Calculated properties

- MoWO6 (space group P4mm), neutral O vacancy (next to 1 W), 32-atom cell, from the pure elements: PBEsol formation energy 3.3 eV